Computed values

Q: What does GGA-PBEsol give for a neutral vacancy on the arsenic sublattice (V_As) in UAsS (I4/mmm) (30-atom cell, μi = μi(pure element))?
A: The formation energy is 0.89 eV.

Task: estimate the r2SCAN-L result for a neutral zirconium antisite on the magnesium site (Zr_Mg) (site 1 of 5) in CaMg₁₄Zr (P4/mmm) (32-atom cell, μi = μi(pure element)) (remark: doubtful: it includes the strain energy of another functional's geometry).
Answer: formation energy 0.03 eV

Q: What does DFT-LDA give for a neutral Al vacancy (site 3 of 3) in Ga3Al4BN8 (Cm) (32-atom cell, from the pure elements) (remark: doubtful: it includes the strain energy of another functional's geometry)?
A: The formation energy is 7.89 eV.

Q: What does GGA-PBEsol give for a neutral vacancy on the oxygen sublattice (V_O) (site 1 of 3) in WTi₃O₈ (Immm) (36-atom cell, μi = μi(pure element)) (remark: doubtful)?
A: The formation energy is 5.32 eV.